According to r2SCAN, an O atom (bonded to 1 In, 1 Ga and 1 Zn; to 2 In, 1 Ga and 1 Zn without the defect; 1.90 Å from the defect) at interstitial H (charge -1; as a hydroxyl; nearest metals Ga at 2.3 Å, In at 2.6 Å, Zn at 3.0 Å, Ga at 3.1 Å and In at 3.1 Å) in InGaZnO$_{4}$ in a low-density amorphous state at 4.75 g/cm³ (remark: such values missed their lab check; a learned potential made the glass; metals trap two of the electrons, and in HSE06 such forms are almost never as stable as charge +1) has a quadrupole coupling C_Q of ¹⁷O of -3.74 MHz and a field-gradient asymmetry η of 0.81.